## ScCo2B2 [I4/mmm]
r²SCAN results
states at the Fermi level: 0.36 per eV per atom

## Cs2TiF5 [Pmmm]
r²SCAN+U results
mean field temperature: 30 K
Curie Weiss temperature: -30 K
magnon bandwidth: 16 meV
fastest magnon speed: 9.7 km/s

## TiNbZnSn [Pmmm]
r²SCAN results
mean Bader charge (Ti): 1.06 e
mean Bader charge (Nb): 0.27 e
mean Bader charge (Zn): -0.50 e
mean Bader charge (Sn): -0.82 e

## La2RhPt3Sn4 [P-4m2]
r²SCAN results
field gradient Vzz (La): 3.84 ×10²¹ V/m²
field gradient's asymmetry (La): 0.06
quadrupole coupling size (La): 19.1 MHz
highest NQR line (La): 4.09 MHz
field gradient Vzz (Rh): 0.30 ×10²¹ V/m²
field gradient's asymmetry (Rh): 0.00

## SrCoC [P21/c]
r²SCAN results
bulk modulus: 89 GPa

## Ni3PtSe8 [R-3m]
r²SCAN+rVV10 results
unscreened plasma energy of free electrons: 2.57 eV
lowest plasmon: 20.55 eV
sunlight absorbed by an opaque piece: 51 %
daylight through a 10 nm film: 25 %
width of hyperbolic range: 0.00 eV
mean interband ε2 from 800 to 2500 nm: 19

## NbV4In [F-43m]
r²SCAN results
volume: 15.4 Å³ per atom

## BaPbBr2F2 [P4mm]
r²SCAN + spin-orbit coupling results
valence spin splitting: 130 meV
conduction spin splitting: 18 meV
conduction spin splitting coefficient α: 0.31 eV Å

## CrSnO2 [R-3m]
r²SCAN+U results
spin polarisation of current: -1 %

## K2PtNp3O12 [R-3m]
r²SCAN+U results
computed least direct gap: 1.52 eV
computed band gap with spin-orbit coupling: 1.28 eV

## Sr2YMnS5 [Cmc21]
r²SCAN results
hole mass (along a): 1.8 m_e
hole mass (along b): 4.8 m_e
hole mass (along c): 12 m_e

## Cs5PuO6 [C2/m]
r²SCAN results
elastic constant (C11): 63.7 GPa
elastic constant (C12): 28.4 GPa
elastic constant (C13): 20.1 GPa
elastic constant (C22): 54.8 GPa
elastic constant (C23): 9.7 GPa
elastic constant (C33): 71.1 GPa

## TlAcMnSe3 [P21/m]
r²SCAN+rVV10 results
mean Bader charge (Tl): 0.58 e
mean Bader charge (Mn): 1.03 e
mean Bader charge (Ac): 1.99 e
mean Bader charge (Se): -1.20 e

## ScTa5C6 [C2/m]
r²SCAN results
interband ε2 (0.5 eV): 78
interband ε2 (0.75 eV): 40
interband ε2 (1 eV): 18
interband ε2 (1.25 eV): 12
interband ε2 (1.5 eV): 9.8
interband ε2 (2 eV): 6.7

## Fr2PuO4 [I4/mmm]
r²SCAN results
electron mass (in the ab plane): 2.4 m_e

## Yb2RuOsO6 [C2/m]
r²SCAN results
computed band gap with spin-orbit coupling: 0.00 eV